First-principles data

* ZnVGe (P4/nmm, No. 129): hybrid DFT (HSE06) density of states N(E) averaged over approximately EF ± 0.2 eV 0.364 states/eV per atom